DFT results

We ran PET-OMat-S (machine-learned potential) on Cs2AuH5 in I4mm (remark: without LO-TO splitting) and found that its top zone-centre optical mode is 2003 1/cm.
We ran PBEsol on β-Sn (remark: without LO-TO splitting) and found that its top zone-centre optical mode is 132 1/cm. In experiments on Sn (I41/amd), the highest zone-centre phonon is 132.5 cm⁻¹ (β-Sn, Γ5 mode, neutron scattering).
We ran HSE06 on Sc2S3 in C2/m (remark: without LO-TO splitting) and found that its top zone-centre optical mode is 378 1/cm.
When TaNbCo3Cu in R3m is calculated with HSE12s (remark: without LO-TO splitting), the top zone-centre optical mode is 419 1/cm.
We ran PBEsol+D3 on SnCl3 in C2/m (under an applied pressure of 8 GPa) (remark: doubtful: the cells may differ in a second way, such as a distortion that only some of them made, so their differences needn't come from the stated change; without LO-TO splitting) and found that its top zone-centre optical mode is 367 1/cm.
We ran HSE06 on NaRuF6 in R-3 (remark: doubtful: it relaxed to a cell whose proportions differ from the given one's by over 8%; without LO-TO splitting) and found that its top zone-centre optical mode is 687 1/cm.
When BeAg2SnS4 in I-42m is calculated with PET-OMat-S (machine-learned potential) (remark: without LO-TO splitting), the top zone-centre optical mode is 523 1/cm.
When Ba4N2FI in R-3m is calculated with PBEsol (remark: without LO-TO splitting), the top zone-centre optical mode is 406 1/cm.
When BiAsO4 in I41/a is calculated with SevenNet-l3i5 (machine-learned potential) (remark: without LO-TO splitting), the top zone-centre optical mode is 749 1/cm.
We ran r²SCAN on PbHgSeTe in P3m1 (remark: without LO-TO splitting) and found that its top zone-centre optical mode is 159 1/cm.
We ran r²SCAN on Be2CuAlS4 in I-42m (remark: without LO-TO splitting) and found that its top zone-centre optical mode is 566 1/cm.
When LaYCo2Ge2Si4 in Amm2 is calculated with PBEsol (remark: without LO-TO splitting), the top zone-centre optical mode is 415 1/cm.
We ran PBEsol on CaZnSi in Imma (remark: without LO-TO splitting) and found that its top zone-centre optical mode is 271 1/cm.
When BiAlSb2S6 in R3m is calculated with r²SCAN+D3(BJ) (remark: without LO-TO splitting), the top zone-centre optical mode is 364 1/cm.
When Ga2Al2PAs3 in Fmm2 (ε_biax = -1.5% in the (001) plane) is calculated with r²SCAN+D4 (remark: without LO-TO splitting), the top zone-centre optical mode is 430 1/cm.
When Au3Ag in Pmm2 (under an applied pressure of 3 GPa) is calculated with PBEsol (remark: without LO-TO splitting), the top zone-centre optical mode is 168 1/cm.